HSE06 hybrid DFT run on ZrV2O (space group Cmmm) (remark: doubtful: it relaxed to a cell whose proportions differ from the given one's by over 8%) finished: calculated Eg = 0.00 eV
HSE06 hybrid DFT run on WNbCSn (space group P-3m1) finished: calculated Eg = 0.00 eV
vdW-DF-cx run on tetragonal SrC2 (space group I4/mmm), (110) plane strained biaxially by +2.4% finished: calculated Eg = 1.56 eV
HSE06 hybrid DFT run on IrPtGe (space group P-62m) finished: calculated Eg = 0.00 eV
HSE06 hybrid DFT run on ZrVS3Se (space group P3m1) (remark: doubtful) finished: calculated Eg = 0.50 eV
DFT-LDA run on C40 WSi2 finished: calculated Eg = 0.00 eV [lab value: WSi2 (hexagonal, P6222): band gap = 0.4 eV (film, resistivity vs temperature)]
evGW0@PBEsol run on HgGaBr4 (space group P-1), P = 6 GPa finished: calculated Eg = 3.91 eV
HSE06 hybrid DFT run on Hf2WAl3 (space group R-3m), +3% uniaxial deformation along [0001] finished: calculated Eg = 0.00 eV